r2SCAN+rVV10 gives the InOCl bilayer a separation energy per unit area of 0.205 J m⁻², an interfacial shear stiffness of 17.9 GPa/nm and a spacing between the closest atomic planes of the two layers of 2.49 angstrom.
r2SCAN+rVV10 gives PtCoO2(0001) on Al4CO4(110) (remark: this method failed a lab check: work of separation) a work of separation per unit area of 2.64 J m⁻².
r2SCAN+rVV10 gives Ni3Sn4(001) on MgO(100) (remark: this method failed a lab check: work of separation) a work of separation per unit area of 0.869 J m⁻².
r2SCAN+rVV10 predicts that InP(110) on SrS2(112) has a work of separation per unit area of 1.02 J m⁻², a shortest nearest-neighbor distance across the interface of 2.70 angstrom and an interfacial dipole of 1.41 eV.
r2SCAN+rVV10 gives MgAl2O4(110) on RbLaO2(10-14) a work of separation per unit area of 1.20 J m⁻², a shortest nearest-neighbor distance across the interface of 1.82 angstrom and an interfacial dipole of 2.25 eV.
r2SCAN+rVV10 gives P63/mmc PtSb(10-10) on Pm-3m KMgH3(100) (remark: this method failed a lab check: work of separation) a work of separation per unit area of 0.550 J m⁻².
r2SCAN+rVV10 gives CaAl4O7(100) on CaGa4O7(100) a work of separation per unit area of 2.53 J m⁻², a shortest nearest-neighbor distance across the interface of 1.76 angstrom and an interfacial dipole of -0.100 eV.
r2SCAN+rVV10 gives TiW(100) [bcc (100)] on δ-NbN(100) a work of separation per unit area of 5.29 J m⁻², a shortest nearest-neighbor distance across the interface of 2.04 angstrom and a ΔΦ (film relative to the substrate) of 0.712 eV.
r2SCAN+rVV10 gives MgS(100) on MgTe2(100) a work of separation per unit area of 0.339 J m⁻², a shortest nearest-neighbor distance across the interface of 3.10 angstrom and an interfacial dipole of 0.0275 eV.
r2SCAN+rVV10 gives AlN(10-10) on Na3P(10-11) a work of separation per unit area of 1.16 J m⁻², a shortest nearest-neighbor distance across the interface of 2.39 angstrom and an interfacial dipole of 2.76 eV.
r2SCAN+rVV10 gives tetragonal HfO2(001) on Ge(100) a work of separation per unit area of 0.821 J m⁻², a shortest nearest-neighbor distance across the interface of 1.94 angstrom and an interfacial dipole of -0.139 eV.
r2SCAN+rVV10 predicts that Fd-3m ZnGa2O4(100) on C2/m Ga2O3(100) has a work of separation per unit area of 1.14 J m⁻², a shortest nearest-neighbor distance across the interface of 1.87 angstrom and an interfacial dipole of -0.106 eV.
r2SCAN+rVV10 gives NaH(100) on Ca3BiN(100) a work of separation per unit area of 0.541 J m⁻², a shortest nearest-neighbor distance across the interface of 2.34 angstrom and an interfacial dipole of -0.321 eV.
r2SCAN+rVV10 predicts that KBr(100) on PrOI(001) has a work of separation per unit area of 0.160 J m⁻², a shortest nearest-neighbor distance across the interface of 3.83 angstrom and an interfacial dipole of -0.00631 eV.
r2SCAN+rVV10 gives CuCl(100) on Y3TaO7(010) a work of separation per unit area of 1.05 J m⁻², a shortest nearest-neighbor distance across the interface of 1.87 angstrom and an interfacial dipole of 1.31 eV.
r2SCAN+rVV10 predicts that Pm-3m TbMg(110) on P42/mnm ZnF2(110) (remark: this method failed a lab check: work of separation) has a work of separation per unit area of 3.15 J m⁻².